compound	functional	valence band offset (BaWO$_4$ relative to WSe$_2$) [eV]	conduction band offset (BaWO$_4$ relative to WSe$_2$) [eV]
I41/a BaWO4(001) on P63/mmc WSe2(0001)	r2SCAN+rVV10 with HSE06 band edges	-2.96	1.84